First-principles data

According to LAK on r2SCAN geometries, an In atom (bonded to 6 O; 3.59 Å from the defect) at interstitial H (charge -1; as H on metal; nearest metals Ga at 1.6 Å, Ga at 2.3 Å, In at 2.5 Å, Ga at 3.0 Å and Ga at 3.2 Å) in amorphous InGaZnO4 generated with a cooling rate of 270 K/ps (remark: such values missed their lab check, which had only other elements; a learned potential made the glass; usually not the lowest form at this charge) has a ¹¹⁵In quadrupole coupling C_Q (eQV_zz/h) of -42 MHz. According to DD-r2SCAN, Co incorporated on the Hf sublattice in monoclinic hafnium dioxide [P21/c, #14] (total magnetization (μB): 4 for q = +1, 5 for q = 0, metastable minimum for q = +1) (remark: the same atoms are lower as another defect; may be a broken-symmetry spin state; such values missed their lab check) has an effective phonon energy ħΩ in charge state +1, along the +1/0 configuration coordinate of 26 meV, a lattice relaxation energy in charge state 0, starting from the relaxed structure of charge state +1 of 1.34 eV, a Huang–Rhys S of the final charge state 0 after a vertical transition at the geometry of charge state +1 of 41, an effective phonon energy ħΩ in charge state 0, along the +1/0 configuration coordinate of 28 meV and a PL band width W(0 K) for electron capture by the +1 state of 0.54 eV. At the HSE06 on r2SCAN geometries level, slip by 1/6[11-2] on (111) in AlAs [F-43m] (in the glide set, under 3% compressive strain along the plane's normal, counting the work against that constant stress) (remark: not checked against measurements) shows a γ_usf with in-plane atomic positions held fixed and relaxation along the plane normal of 1478 mJ/m² and a γ-surface energy at the full slip vector, atoms relaxed only perpendicular to the slip plane of 33.8 mJ/m². At the rev-vdW-DF2 level, *CH3NC → *CH2NC + *H over Ni(111) shows a carbon-hydrogen distance in the activated complex (bond being broken) of 1.58 Å, a magnitude of the imaginary frequency at the transition state in the rigid-slab approximation of 887 cm-1, a net adsorbate charge at the transition state from Bader analysis of -0.58 e and a zero-point vibrational energy correction to the forward reaction barrier of -0.15 eV. At the scalar-relativistic ωB97M-V level, a neutral Lu atom interacting with a neutral Au atom in vacuum (energies in the center-of-mass system, collision at zero impact parameter, lowest state found) (remark: not checked against measurements) shows an internuclear separation at closest approach for E = 1000 eV of 0.765 Å and an internuclear separation at closest approach for E = 3000 eV of 0.581 Å. At the scalar-relativistic ωB97M-V level, an isolated pair of neutral Ge and Os atoms (lowest electronic state found, head-on collision, by centre-of-mass energy) (remark: not checked against measurements; lacks spin-orbit coupling, which matters here) shows an internuclear separation at closest approach for E = 1 eV of 1.772 Å, an internuclear separation at closest approach for E = 3 eV of 1.710 Å, an internuclear separation at closest approach for E = 10 eV of 1.575 Å, an internuclear separation at closest approach for E = 30 eV of 1.384 Å and an internuclear separation at closest approach for E = 100 eV of 1.128 Å. At the ωB97M-V//ωB97X-D3(BJ) level, the dissociation of gaseous InF2(NH2) into InF2 and NH2 (remark: not checked against measurements) shows a ΔE_diss(0 K) of 2.90 eV. According to r2SCAN+rVV10, tetragonal (P42/nmc) Hf0.5Zr0.5O2 with La on 6.25% of the cation sites, Ge on 3.12% of the cation sites and compensating vacancies on 1.56% of the O sites (stress-free, one quasi-random Zr15Hf14La2GeO63 cell) has a density (ρ) of 8.014 g/cm^3 and an effective polar phonon frequency ω_eff of 218 cm-1. According to harmonic transition-state theory on RPBE//rev-vdW-DF2, the reaction MoO(NH)* → Mo(OH)N* on Mo/N-terminated β-Mo2N(001) has a decadic logarithm of the forward rate coefficient in s⁻¹ at 200 °C of -14.5, a decadic logarithm of the forward rate coefficient in s⁻¹ at 300 °C of -9.6, a decadic logarithm of the forward rate coefficient in s⁻¹ at 400 °C of -6.2 and a log10 k_r (s⁻¹) for the reverse reaction at 300 °C of -3.2. According to r2SCAN+rVV10, Cr(CO)6 on the bare TiN(100) surface (non-dissociative adsorption, θ = 0.86 nm⁻²) has a shortest adsorbate–surface O–Ti distance of 2.13 Å, a shortest adsorbate–surface C–Ti distance of 2.11 Å, a largest Cr-C bond length change upon adsorption of 0.221 Å and a largest C-O bond length change upon adsorption of 0.091 Å. According to rev-vdW-DF2//r2SCAN+rVV10, tetrakis(dimethylamido)hafnium adsorbed on a full inhibitor layer of isopropanol (bound by iPrOH → C3H7O* + ½ H2; 4.0 per nm²) on bare W(110) (1.48 nm² cell) (remark: not checked against measurements) has an adsorption energy for molecular (undissociated) adsorption, negative if favourable of -0.60 eV. At the r2SCAN+rVV10 level, the reaction MoCl5 → MoCl4* + Cl* at a full inhibitor layer of butanethiol (bound by BuSH + OH* → C4H9S* + H2O; 2.7 per nm²) on amorphous TiO2 with 4.1 OH per nm² (1.46 nm² cell) (remark: not checked against measurements; one patch of a glass that a learned potential made) shows an E(adsorbed products) − E(separated reactants) of -0.94 eV. At the r2SCAN on r2SCAN+rVV10 geometries level, 2H-MoSe2 (P63/mmc) with 12.5% of the Mo atoms replaced by Nb (2.0×10²¹ cm⁻³) (bulk layered structure, periodically repeated neutral impurities, r2SCAN+rVV10 lattice of the pure host, spin-orbit coupling not included) (remark: not checked against measurements; the sampled k-points may miss some valleys) shows a depth of the Fermi level below the VBM (pristine host, same hole density, compensating jellium) of 0.464 eV. At the LDA level, monoclinic (P21/c) ZrO2 where Y and Ce occupy 6.25% and 3.12% of the cation sites and compensating vacancies occupy 1.56% of the O sites (σ = 0, single SQS configuration, Zr29Y2CeO63) (remark: not checked against measurements) shows a direction-averaged optical permittivity of 5.30. At the r2SCAN+rVV10 level, the etch step (*Si)2(*SiI)SiI + I(g) → (*Si)2SiI2 + *SiI• (I• breaking the Si-Si dimer bond) on Si(100)-(2×1):I with one I on each dimer atom (simulation cell with a 1.18 nm² cross-section parallel to the surface) (remark: not checked against measurements; a ligand bridges two atoms, which the equation doesn't show; includes the strain of a crowded layer; its electronic state is in doubt; without the halogen atom's spin-orbit coupling) shows a reaction energy referenced to the separated reactants of 0.98 eV. According to RPBE//rev-vdW-DF2, the reaction H2* → 2 H* on Ru(0001) precovered with 2.5 chd per nm² (1.59 nm² cell, chd: 1,3-cyclohexadiene) (remark: an adsorbed state may be short-lived) has a reaction barrier measured from the adsorbed reactant of 0.02 eV.